Computed values

HSE06//r²SCAN+rVV10 gives the removal of one surface atom as GeCl2(g) on monolayer H-terminated Ge(111) (one H per top Ge atom) after adsorbing 2.4 HCl molecules per nm² (1.25 nm² cell) (remark: not checked against measurements; a rebuilt layer, which a real surface needn't reach; an upper bound) a removal energy at the easiest site found, with any ligands taken from the surface of 2.62 eV.